DFT results

- tetragonal Al2 B1 Ga1 N4 (I-4, tetragonal), (100)-oriented surface, 10.6 Å film: r²SCAN+D3(BJ)-ATM (remark: doubtful: a missing or small moment may come from starting with too little spin, or none) CBM depth below vacuum 5.89 eV
- MgSnP2O8 (C2/m): DFT (PBEsol) atomic volume 11.5 Å³/atom
- NbCo6Al5 (Cmmm): DFT (PBEsol) (remark: without LO-TO splitting) maximum zone-center phonon frequency (no LO-TO splitting) 400 1/cm
- orthorhombic Bi1 Li6 O8 Ta1 (Fmm2, orthorhombic): SCAN (remark: doubtful: it includes the strain energy of another functional's geometry) formation energy referenced to the I-43m phases of Li3BiO4 and Li3TaO4 0.169 meV atom⁻¹